First-principles data

## Ag2F8Zn3 [C2/m]
r2SCAN results
volume per atom: 13.9 Å3/atom